PET-OMat-S (machine-learned potential) gives MnCoPd₃Ni₃ in P4̄m2 an enthalpy of formation of -0.04 eV/atom. PBEsol gives PbCdGeSe₄ in I4̄ an enthalpy of formation of -0.33 eV/atom. r²SCAN gives HfMoN₂ in P6̄m2 an enthalpy of formation of -1.03 eV/atom. PBE predicts that Fe₃Pt₂Ni₇ in Pmmm has an enthalpy of formation of -0.13 eV/atom. PBE+D3(BJ) gives ordered NbSe₁.₅Te₀.₅ in P3m1 an enthalpy of formation of -0.74 eV/atom. PBEsol predicts that Ba₂SnTiO₆ in P4mm (remark: doubtful: it includes the strain energy of another functional's geometry) has an enthalpy of formation of -2.77 eV/atom. PBE gives ordered FeCuIn₀.₅Al₀.₅ in P6̄m2 an enthalpy of formation of 0.08 eV/atom. PET-MAD-S 1.6 (machine-learned potential) gives Zn₆SeTe₅ in Cmmm an enthalpy of formation of -0.30 eV/atom. PBEsol predicts that LiO₃Cl in Pnma has an enthalpy of formation of -0.79 eV/atom. When LiO3Cl (phase not stated) is measured, the formation enthalpy is -88.2 kcal/mol (298 K). SevenNet-0 (machine-learned potential) predicts that SnHfO₂S in P4/mmm has an enthalpy of formation of -1.95 eV/atom. PBEsol gives ordered Sc₀.₅In₀.₅N in I4₁/amd an enthalpy of formation of -0.93 eV/atom. revTPSS gives In₄Al₂As₅Sb in Cm (remark: doubtful: it includes the strain energy of another functional's geometry) an enthalpy of formation of -0.19 eV/atom. PBE predicts that tin selenide (SnSe) in P6₃mc (remark: doubtful: it includes the strain energy of another functional's geometry) has an enthalpy of formation of -0.33 eV/atom. Experimentally, SnSe (Pnma) has a formation enthalpy of -88.6 kJ/mol. PET-OMat-S (machine-learned potential) gives RuCoNi₂Si₈ in P4mm an enthalpy of formation of -0.38 eV/atom. PBE+U predicts that Cs2LiGdCl6 in Fm-3m has an enthalpy of formation of -2.52 eV/atom. PBE gives Sc₂Ge₂Se₅ in P3̄m1 (remark: doubtful: it includes the strain energy of another functional's geometry) an enthalpy of formation of -0.99 eV/atom.